First-principles data

[r2SCAN+rVV10] CsMo30Sb12P24 (Pmm2): mean specific surface energy of the Wulff polyhedron = 0.40 J/m2, proportion of the equilibrium particle surface occupied by the dominant facet type = 84 %, flatness of the equilibrium crystal habit = 9.78, elongation of the Wulff polyhedron = 1.01, particle sphericity from the Wulff construction = 0.44